Calculated properties

formula & space group & system & functional & remark & result \\
\hline
TiAlN$_{2}$ & I4$_{1}$/amd & vacancy-mediated migration of platinum, alloy with ordered site occupancy, diffusing atom at a N lattice site, forming a pair with a missing N atom & optB86b-vdW on r²SCAN geometries & not checked against measurements & vacancy–solute binding energy, positive for attraction 1.09 eV \\
wurtzite CoO(0001) with 5.7 bridging OH per nm² (a model of native cobalt oxide) & - & tetrakis(dimethylamido)hafnium adsorbed on a full inhibitor layer of aniline (bound by aniline + OH* → C6H6N* + H2O; 3.6 per nm²), in-plane cell area 1.40 nm² & r²SCAN+rVV10 & not checked against measurements & adsorption energy of the intact molecule, negative when bound -0.81 eV \\
bixbyite In$_{2}$O$_{3}$ exposing an adsorbate-free (111) plane & - & C atom (in C2H3O2; bonded to 2 O and C) of reacted acetic acid (split into C2H3O2 (on In) and H (on O)), adsorption density 0.56 nm⁻² & r²SCAN+rVV10 & other products may be lower & minimum C–O bond length 1.26 Å; distance from C to its farthest bonded O neighbor 1.28 Å; bonded C–C distance 1.50 Å; vertical offset Δz from the highest non-H atom of the pre-adsorption surface 1.3 Å \\
amorphous Al2O3 with 7.2 OH per nm² & - & reaction SiMe2(nOct)(NMe2) → SiMe2(nOct)* + NMe2* (SiMe2(nOct)(NMe2) = (dimethylamino)dimethyl(octyl)silane), 2.22 nm² cell & r²SCAN+rVV10 & one patch of a glass that a learned potential made; other bonds change too; the slab has a lower form & interatomic distance across the newly formed Si–O bond in the relaxed product 1.67 Å; interatomic distance across the newly formed N–Al bond in the relaxed product 1.85 Å \\
aqueous-phase [Ru(C$_{4}$H$_{3}$O$_{6}$)(H$_{2}$O)$_{3}$] & - & octahedral, doublet, ligand bound by 1 alcohol O and 2 carboxyl O, protonated at alcohol O; ligand, in any protonation state: L-tartrate & ωB97M-V/SMD//B3LYP-D4 with no outer waters & - & Wiberg bond order from Ru to the ligand's alcohol O 0.75; smallest Wiberg bond index for carboxy O atoms bound to Ru 0.42; Ru–O(ligand carboxyl) Wiberg bond order (max.) 0.44; lowest Ru–H2O bond order (Wiberg) 0.27; greatest Ru–O$_{w}$ Wiberg index among the water ligands 0.29 \\
the reaction BHOH* → BH* + OH* on Ru(0001) & - & - & RPBE//rev-vdW-DF2 & a bond is so stretched that an adsorbate may be little more than its pieces & E$_{TS}$ − E$_{IS}$, with the adsorbed reactant as initial state 1.85 eV \\
bcc Mo Σ13 (510)[001] symmetric tilt grain boundary containing Zn & - & areal solute density 1/0.76 nm⁻² & r2SCAN & not checked against measurements & surface segregation energy from a substitutional site in bulk Mo, solute left at its as-cleaved site (negative if bound) -1.77 eV \\
glassy Ga$_{2}$O$_{3}$ & - & O atom (bonded to 3 Ga; 2.40 Å from the defect) at interstitial H (charge -1; as a hydroxyl; nearest metals Ga at 2.4 Å, Ga at 2.4 Å, Ga at 2.5 Å, Ga at 2.8 Å and Ga at 3.2 Å) & r2SCAN & not checked against measurements; a learned potential made the glass; metals trap two of the electrons, and in HSE06 such forms are almost never as stable as charge +1; includes a lasting rearrangement of the glass; without the cell's charged background, about 0.2 eV higher per unit of positive charge; with the core hole its sign may differ & initial-state O 1s binding energy relative to the average for oxygen in the defect-free film -0.08 eV; initial-state O 1s core-level binding energy shift relative to the same atom in the defect-free structure -0.28 eV \\
dried amorphous SiO$_{2}$ with 1.4 × 10¹⁴ free OH/cm² and strained, exposed surface Si & - & reaction SiH4 → SiH3* + H* (opening one of the surface's Si-O bonds), in-plane cell area 1.45 nm² & rev-vdW-DF2//r²SCAN+rVV10 & not checked against measurements; one patch of a glass that a learned potential made; the slab has a lower form & reaction energy to the adsorbed products, relative to the separated reactants -1.40 eV \\
gas-phase dissociative ionization e⁻ + MoOCl(OEt) → MoO(OEt)⁺ + Cl + 2 e⁻ & - & - & r²SCAN-D4//ωB97X-D3(BJ) & not checked against measurements & thermodynamic energy threshold E$_{thr}$ at 0 K 12.01 eV \\
electron-induced loss of a singly charged oxygen cation from gas-phase COBr$_{2}$ leaving neutral CBr$_{2}$ and 2 free electrons & - & - & B2GP-PLYP-D3(BJ)//ωB97X-D3(BJ) & not checked against measurements & thermodynamic energy threshold E$_{thr}$ at 0 K 20.93 eV \\
Σ51 (551)[1-10] symmetric tilt grain boundary in rock-salt ZrN & - & - & r2SCAN & - & minimum N-N distance 2.97 Å; nearest-neighbour N–Zr spacing (minimum) 2.14 Å; minimum Zr-Zr distance 2.91 Å \\
gaseous AsBr3 & - & name: arsenic tribromide & ωB97M-V without VV10//ωB97X-D3(BJ) & not checked against measurements & mean electronic polarisability at zero frequency 14.8 Å3 \\
gadolinium- and silicon-doped Pca2_1 ZrO$_{2}$ with the two dopants on 12.5% and 6.25% of the cation sites respectively and 3.12% of the O sites vacant for charge compensation & - & cell and ions relaxed to zero stress, single Zr$_{26}$Gd$_{4}$Si$_{2}$O$_{62}$ SQS cell, single-domain state, 1 along the long axis, 3 along P measured from the fluorite phase & HSE06 & not checked against measurements; the polar phase is strongly distorted & piezoelectric constant e$_{31}$ -1.10 C m⁻²; piezoelectric constant e$_{32}$ -1.12 C m⁻²; piezoelectric constant e$_{15}$ 0.00 C m⁻²; piezoelectric constant e$_{24}$ 0.66 C m⁻² \\
reaction of WOF$_{4}$ with SiH$_{4}$ to form WO(SiH$_{3}$)F$_{3}$ and HF in the gas phase & - & - & transition-state theory with Eckart tunneling on ωB97M-V//ωB97X-D3(BJ) (ωB97X-V for some structures) & not checked against measurements & log10(k$_{∞}$/cm³ molecule⁻¹ s⁻¹) at 100 °C -39.8; log10(k$_{∞}$/cm³ molecule⁻¹ s⁻¹) at 200 °C -34.0; log10(k$_{∞}$/cm³ molecule⁻¹ s⁻¹) at 300 °C -30.2; log10(k$_{∞}$/cm³ molecule⁻¹ s⁻¹) at 400 °C -27.5 \\
Ir(111) at zero adsorbate coverage & - & etch step NF3(g) → F (on 1 Ir) + NF2 (on 1 Ir) (NF3 breaking its N-F bond), 1.02 nm² slab cell & transition-state theory on RPBE//r²SCAN+rVV10 & not checked against measurements & common logarithm of the reaction frequency per free site in s⁻¹ at 25 °C, gas supplied at 1 Torr -8.4; common logarithm of the reaction frequency per free site in s⁻¹ at 250 °C, gas supplied at 1 Torr -4.2; common logarithm of the reaction frequency per free site in s⁻¹ at 600 °C, gas supplied at 1 Torr -1.7 \\